Within r²SCAN+D3(BJ)-ATM, triclinic C20H14N2 (space group P-1) (under 1 GPa) is found to have a CBM effective mass of 2.61 m_e.

trigonal CoZnRbH6 (space group P312) was studied in GGA-PBEsol, where its CBM effective mass equals 1.53 m_e.

Within TASK, LiLuNiSi (space group F-43m) is found to have a CBM effective mass of 0.60 m_e.

WCl6 (space group R-3) (at 1.5 GPa) was studied in HSE06+D3 (remark: doubtful), where its CBM effective mass equals 1.05 m_e.

Within rev-vdW-DF2, monoclinic MoWSSe3 (space group P21/m) (under 0.5 GPa) (remark: doubtful) is found to have a CBM effective mass of 0.79 m_e.

Within GGA-PBEsol, rhombohedral strontium orthovanadate (Sr3V2O8) (space group R-3m) (ε_biax = +3% in the (0001) plane, all other strains zero) is found to have a CBM effective mass of 2.01 m_e.

Within SCAN, monoclinic Al3Ga3Sb2PAs3 (space group Cm) (+3% [100] uniaxial strain, lateral dimensions fixed) (remark: doubtful) is found to have a CBM effective mass of 0.20 m_e.

Within HSE06+D3, monoclinic PS3F (space group Pc) (+2.4% (100) biaxial strain) is found to have a CBM effective mass of 1.55 m_e.

Within WC, SrPbHgO2Cl2 (space group Cm) is found to have a CBM effective mass of 0.65 m_e.

Within GLLB-SC, SrSnSe2 (space group Pmc21) is found to have a CBM effective mass of 0.18 m_e.

rhombohedral Al7As4Sb3 (space group R3) (ε_[0001] = +0.8%, uniaxial) was studied in DFT-LDA, where its CBM effective mass equals 0.35 m_e.

orthorhombic Br3F (space group Cmc21) (under 2 GPa) was studied in DFT-LDA, where its CBM effective mass equals 0.56 m_e.

Within AM05, Na2SiMoN4 (space group I-4) (+4.5% biaxial strain in the (001) plane, other dimensions held) is found to have a CBM effective mass of 1.18 m_e.

rhombohedral GeTeF6 (space group R-3) (under 15 GPa) was studied in HSE (remark: doubtful), where its CBM effective mass equals 0.76 m_e.

orthorhombic Al2In3P3Sb2 (space group Imm2) was studied in r²SCAN, where its CBM effective mass equals 0.11 m_e.

Within LAK, trigonal CrKTeO6 (space group P312) (under 5 GPa) is found to have a CBM effective mass of 3.81 m_e.

Within HISS, rhombohedral BiFeO3 (space group R3c) (+1% biaxial strain in the (11-20) plane) is found to have a CBM effective mass of 1.78 m_e.

Within r²SCAN+D3(BJ), C4H20Cl6Ir2O6 (space group P-1) (remark: doubtful) is found to have a CBM effective mass of 3.98 m_e.

PbGeSi4N8 (space group I-4) (+3% shear strain between [100] and [001]) was studied in HSE, where its CBM effective mass equals 0.43 m_e.

Within GGA-PBEsol, tetragonal InCs2H5 (space group P4/mmm) (ε_[110] = +1%, uniaxial) is found to have a CBM effective mass of 0.39 m_e.

Within r²SCAN+rVV10, orthorhombic SnPbS2 (space group Amm2) (ε_biax = +2% in the (001) plane, all other strains zero) (remark: doubtful: the k-points may have missed a band edge, or a crossing of bands) is found to have a CBM effective mass of 0.23 m_e.

Within r²SCAN, hexagonal SnKAs (space group P63mc) (-1% (10-10) biaxial strain) is found to have a CBM effective mass of 0.11 m_e.

monoclinic beryllium diphosphide (BeP2) (space group P21/c) was studied in GGA-PBEsol (remark: doubtful), where its CBM effective mass equals 0.45 m_e.

Within AM05, rhombohedral ZnMgSeTe (space group R3m) is found to have a CBM effective mass of 0.11 m_e.

La3AuO6 (space group P2/m) was studied in r²SCAN, where its CBM effective mass equals 1.31 m_e.

Hg3Zn5S6Te2 (space group P3m1) was studied in HISS+SOC, where its CBM effective mass equals 0.17 m_e.

Within AM05, tetragonal WK4O5 (space group I4) is found to have a CBM effective mass of 0.76 m_e.

Within HSE, Sr2CuGaO3S (space group P4/nmm) is found to have a CBM effective mass of 0.30 m_e.

trigonal MoW2Se4Te2 (space group P3m1) (+0.75% (0001) biaxial strain) was studied in TASK, where its CBM effective mass equals 0.42 m_e.

Within GFN1-xTB (tight binding), 21R-silicon carbide (under 2 GPa) is found to have a CBM effective mass of 0.58 m_e. In experiments on SiC (α, wurtzite, P63mc) at ambient pressure, the electron mass is 0.6 m_e.

monoclinic C7H4NiO2S7 (space group C2/c) (under 4 GPa) was studied in rVV10, where its CBM effective mass equals 2.07 m_e.

tetragonal GaTlLi2Se4 (space group I-42m) was studied in r²SCAN, where its CBM effective mass equals 0.16 m_e.